Calculated properties

CsGeAs3O6 [R3m, no. 160]
functional: r²SCAN
average effective mass m* of the heavier charge carrier relative to that of the lighter one: 21.31